Simulation summary

Li2TlAlS4 (space group I-4)
functional: HSE06
mean atomic volume: 21.6 Å³/atom